AgCa2GaN (001) surface [P2_1/m, #11], t_film = 7.4 Å
functional: PET-MAD-S 1.6 (machine-learned potential)
surface energy γ: 0.56 J m-2

Pd3RhNi4As2P2 [I4mm]
functional: PET-OMat-S (machine-learned potential)
S-wave velocity of the polycrystalline material: 1.730 km/s
elastic-constant Debye temperature T_D: 246.2 K

CoMoNi2Si5 (100) surface [I-4m2, #119], t_film = 5.6 Å
functional: vdW-DF2
DOS near E_F (about ±0.2 eV): 0.751 states/eV per atom

NbTa3W4 [Pmmm, #47]
functional: DFT (PBEsol)
formation energy per atom: -0.09 eV atom⁻¹

MgB2F8 [C2/m], neutral B vacancy, 33-atom cell
functional: optPBE-vdW
total spin moment m_s of the cell: 1 μB
maximum site-projected spin moment: 0.453 μB

C54 TiSi2 [Fddd], Pb substituting for Si, 1 in 24
functional: BEEF-vdW
DOS near E_F (about ±0.4 eV): 0.388 states/eV per atom

Ge3O8Zn2 (100) surface [C2/m, #12], t_film = 9.6 Å
functional: DFT (PBEsol)
ionization potential: 6.61 eV

Y5Ir2Pb [Fmmm], Sc substituting for Y (3-fold site), 1 in 20
functional: DFT (PBEsol)
a-axis lattice constant: 10.85 Å
b lattice parameter: 10.88 Å
unit-cell parameter c: 13.42 Å
average distance from the impurity site to the 3 nearest atoms: 2.749 Å
lattice volume change on a per-atom basis: -0.791 %